First-principles data

MgYRh2Ga2 [P-3m1] was studied in MACE-MPA-0 (machine-learned potential), where its elastic stiffness c44 equals 41.01 GPa, its ν_H equals 0.307, its polycrystalline longitudinal sound velocity equals 4.491 km/s, its polycrystalline shear wave velocity equals 2.372 km/s and its Debye temperature from elastic constants equals 300.8 K. Mg3CdPbSeTe4 [Cm, monoclinic] was studied in DFT (r2SCAN), where its harmonic mean of the directional hole effective masses equals 1.567 m_e, its Hill shear modulus equals 4.34 GPa, its Young's modulus (Voigt–Reuss–Hill average) equals 12.52 GPa, its ν_H equals 0.443 and its polycrystalline longitudinal sound velocity equals 3.008 km/s. FeCo2PtN (iron cobalt platinum nitride) [P4/mmm, tetragonal] (biaxially strained by +1% in the (001) plane) was studied in SevenNet-0 (machine-learned potential), where its strain energy equals 2.219 meV/atom and its half-trace of the in-plane stress tensor (compression negative) equals 3.220 GPa. IrCo8 intermetallic [I4/mmm, tetragonal] (under 12 GPa) was studied in DFT (r2SCAN), where its density of electronic states g(E) within roughly 0.2 eV on either side of the Fermi level equals 0.794 states/eV per atom, its spin polarization near the Fermi level equals -69.26 % and its maximum local spin moment equals 1.965 Bohr magnetons. Within DFT (r2SCAN), Nb3Al2Mo4 intermetallic [P-3m1, trigonal] (-3% uniaxial strain parallel to [1-100]) is found to have a V/N of 16 Å^3/atom. Nb5Ni2 intermetallic [I4/mmm, tetragonal] (at the lattice parameters of Nb5Pd2) was studied in MACE-MPA-0 (machine-learned potential), where its elastic stiffness c44 equals 29.17 GPa, its ν_H equals 0.350, its polycrystalline longitudinal sound velocity equals 4.719 km/s, its polycrystalline shear wave velocity equals 2.266 km/s and its Debye temperature from elastic constants equals 293.3 K. Pt7Si (platinum silicide) [Fm-3m, cubic] was studied in DFT-PBEsol, where its calculated band gap E_g equals 0.0 eV. Y4Hf3 intermetallic [I4/mmm, tetragonal] was studied in PET-OMat-S (machine-learned potential) (remark: without LO-TO splitting), where its highest-frequency Γ mode without LO–TO splitting equals 118 cm-1. Within hybrid DFT (HSE06), AgNiI4 (silver nickel iodide) [C2, monoclinic] (shear strain of +3% between the [010] and [100] directions) is found to have a calculated band gap E_g of 0.8 eV. Hf4MoGa [P4/mcc] was studied in hybrid DFT (HSE06), where its calculated band gap E_g equals 0.0 eV. Within hybrid DFT (HSE06), BaCaAl4Se4Te4 [C222, orthorhombic] (-0.75% uniaxial strain parallel to [010]) is found to have a calculated min. direct gap of 3.309 eV. Pb2SnTi3O9 (lead tin titanium oxide) [P4/mmm, tetragonal] (under 4 GPa) was studied in DFT (r2SCAN), where its ΔV/V_0 equals -1.971 %. Y4AuCd intermetallic [P4/mmm, tetragonal] was studied in WC (remark: doubtful: it includes the strain energy of another functional's geometry), where its enthalpy of formation equals -0.4 eV/atom. WPd7 intermetallic [Fm-3m, cubic] was studied in PBEsol+DMFT, where its largest persistent d-electron local moment in the paramagnet equals 0.042 Bohr magnetons, its max. instantaneous d moment equals 0.722 Bohr magnetons and its quasiparticle mass enhancement equals 1.046. Within DFT-PBEsol, PdCo3GeSi3 [R3, rhombohedral] (under 10 GPa) is found to have a V/N of 11 Å^3/atom. Within MS-B86bl, PdNi5 intermetallic [P-62m, hexagonal] (remark: doubtful: it includes the strain energy of another functional's geometry) is found to have an enthalpy of formation of 0.1 eV/atom.